| Compound | Symmetry | Theory | n (λ = 589 nm, E at 43° to c) | Refractive index along the b axis at 589 nm | Refractive index at 589 nm for light polarized at 29° to a |
|---|---|---|---|---|---|
| C10H22N4S2 | No. 14 | r2SCAN+rVV10 shifted to the HSE06 gap | 1.59 | 1.74 | 1.78 |